Simulation summary

| crystal | symmetry | method | remark | direction-averaged hole mass m$_h$ (harmonic mean) [mₑ] |
|---|---|---|---|---|
| SbAlF6 | R-3 | SCAN+rVV10 | doubtful | 3.853 |